Calculated properties

| Crystal | Symmetry | Functional | Enthalpy of formation [eV atom⁻¹] |
|---|---|---|---|
| AlAuTeS | Cc, monoclinic | r2SCAN+rVV10 | -0.53 |